HSE predicts that hexagonal lithium cobalt germanide LiCo6Ge6 (10-11) in P6/mmm, no. 191 (slab thickness = 11.2 Å) has a D(E) averaged from about 0.2 eV below to about 0.2 eV above E_F of 0.306 states/eV per atom.

r²SCAN+rVV10 predicts that the (100) surface of CaMgGa2Al in I-4m2 (8.5 Å film) (remark: doubtful) has a D(E) averaged from about 0.2 eV below to about 0.2 eV above E_F of 0.366 states/eV per atom.

r²SCAN predicts that rhombohedral Ni-Ag-Cu compound NiAgCu3 (11-20) in R3m, no. 160 (slab thickness = 7.8 Å) has a D(E) averaged from about 0.2 eV below to about 0.2 eV above E_F of 0.467 states/eV per atom, a spin polarisation in the vicinity of the Fermi level of -28.32 % and a highest spin moment of any atom of 0.747 μ_B.

mBEEF predicts that the (100) surface of HfCoSi in I4/mmm (7.4 Å film) has a D(E) averaged from about 0.2 eV below to about 0.2 eV above E_F of 0.592 states/eV per atom.

HISS+SOC gives tetragonal Sr-Rh-Ga compound SrRh2Ga2 (100) in I4/mmm, no. 139 (slab thickness = 6.5 Å) a D(E) averaged from about 0.2 eV below to about 0.2 eV above E_F of 0.226 states/eV per atom.

vdW-DF3-opt2 gives tetragonal Pt-Cu compound Pt5Cu (110) in P4/mmm, no. 123 (slab thickness = 5.8 Å) (remark: doubtful) a D(E) averaged from about 0.2 eV below to about 0.2 eV above E_F of 1.597 states/eV per atom.

r²SCAN predicts that rhombohedral Co-Ni-Al compound Co2NiAl4 (11-20) in R3m, no. 160 (slab thickness = 4.1 Å) has a D(E) averaged from about 0.2 eV below to about 0.2 eV above E_F of 0.525 states/eV per atom and a highest spin moment of any atom of 1.746 μ_B.

MGGAC gives the (101) surface of Sc5RhIn4 in P4/mmm (12.5 Å film) a D(E) averaged from about 0.2 eV below to about 0.2 eV above E_F of 0.558 states/eV per atom and a highest spin moment of any atom of 0.286 μ_B.